Computed values

## orthorhombic BaNiP2 [#63]
r²SCAN results
net magnetization: 0.00 μ_B/atom

## tetragonal BaGd2PdO5 [#127]
GGA-PBE results
net magnetization: 0.00 μ_B/atom

## antiperovskite Co3SnC [Pm-3m]
GGA-PBEsol results
net magnetization: 0.29 μ_B/atom

## rhombohedral Sr2AgO2Br [#166]
r2SCAN+rVV10 results
net magnetization: 0.00 μ_B/atom

## SnCl2 [P31m]
optB86b-vdW results
net magnetization: 0.00 μ_B/atom

## orthorhombic Ca3MnFe2O8 [#31]
r²SCAN results
net magnetization: 0.00 μ_B/atom

## tetragonal CsCaAs [#129]
GGA-PBE results
net magnetization: 0.00 μ_B/atom

## trigonal La2CoN [#164]
r²SCAN results
remark: the magnetic order is undecided
net magnetization: 0.12 μ_B/atom

## K3Ni2PdF9 [P4/mmm]
r2SCAN+U results
net magnetization: 0.00 μ_B/atom

## CuB4AsS3 [Pm]
r²SCAN results
net magnetization: 0.00 μ_B/atom

## LaCrAsO [P4/nmm]
r²SCAN results
net magnetization: 0.00 μ_B/atom

## monoclinic Li5Sr4Mn2N8 [#5]
r²SCAN results
remark: the magnetic order is undecided
net magnetization: 0.00 μ_B/atom

## Sc3RhO6 [R3]
r2SCAN+rVV10 results
net magnetization: 0.00 μ_B/atom

## orthorhombic calcium carbonate (CaCO3) [#40]
HSE06 results
net magnetization: 0.00 μ_B/atom

## orthorhombic LiMn3O4 [#71]
r2SCAN+U results
remark: the magnetic order is undecided
net magnetization: 0.00 μ_B/atom

## hexagonal Be3CoN3 [#194]
r²SCAN results
net magnetization: 0.00 μ_B/atom

## tetragonal magnesium germanium diarsenide (MgGeAs2) [#122]
r2SCANh results
net magnetization: 0.00 μ_B/atom

## orthorhombic silver tetrachloropalladate(II) (Ag2PdCl4) [#64]
r²SCAN results
net magnetization: 0.00 μ_B/atom

## orthorhombic Li2MnO2 [#71]
GGA-PBE results
net magnetization: 0.00 μ_B/atom

## tetragonal K2Cd(N3)4 [#81]
r²SCAN results
net magnetization: 0.00 μ_B/atom

## Eu3V2O7 [I4/mmm]
r²SCAN results
net magnetization: 1.43 μ_B/atom

## monoclinic PbMgBr4 [#13]
r2SCAN+rVV10 results
net magnetization: 0.00 μ_B/atom

## LiNdS2 [Pm]
r²SCAN results
remark: 4f moments left out
net magnetization: 0.00 μ_B/atom

## skutterudite BaPt4Ge12
r²SCAN results
net magnetization: 0.00 μ_B/atom

## gersdorffite-P213 (nickel sulfarsenide)
r²SCAN results
remark: the magnetic order is undecided
net magnetization: 0.13 μ_B/atom

## CoVAsO6 [P42nm]
GGA-PBE results
net magnetization: 0.00 μ_B/atom

## alpha-vanadium oxysulfate [#85]
r2SCAN+U results
remark: the magnetic order is undecided
net magnetization: 0.14 μ_B/atom

## CsCdBr3 [P63/mmc]
HSE06 results
net magnetization: 0.00 μ_B/atom

## orthorhombic K3TiS4 [#25]
r2SCAN+rVV10 results
net magnetization: 0.00 μ_B/atom

## GaIrO4 [I41md]
r²SCAN results
net magnetization: 0.00 μ_B/atom

## orthorhombic La2IrSi2 [#55]
GGA-PBE results
net magnetization: 0.00 μ_B/atom

## trigonal palladium dichloride (PdCl2) [#164]
GGA-PBE results
net magnetization: 0.00 μ_B/atom